We ran DD-PBE0 on HSE06 geometries on F on N's site next to Mn on Ga's site in wurtzite GaN in P63mc (charge +2, spin 2, about Cs symmetry, nucleus: Ga with 4 N at 1.94 to 1.97 Å, 3.3 Å from the atom with the most spin) and found that its quadrupole coupling eQVzz/h of ⁶⁹Ga is 6.70 MHz and its net spin on the atom (in its Voronoi cell) is 0.009 electrons.